Calculated properties

- Ni2PtMo (Pnma), neutral V_Ni defect (site 1 of 2), 32-atom cell, from the pure elements: BEEF-vdW (remark: doubtful: it includes the strain energy of another functional's geometry) formation energy 1.34 eV
- Al3In2PdY3 (P31m): HSE06 density of states within about 0.4 eV of the Fermi level 0.248 states/eV per atom